Hf0.5Zr0.5O2:Er (Pca2₁, 6.25% cation-site substitution, 1.56% of O sites vacant for charge balance), film constrained in plane to the (111) net of the polar phase, biaxially strained by +2%, own lowest-energy orientation, alloy modeled by one Hf15Zr15Er2O63 SQS by r2SCAN+rVV10 => average Bader charge of Er 2.21 e, average Bader charge of Hf 2.73 e, average Bader charge of Zr 2.69 e, average Bader charge of O -1.36 e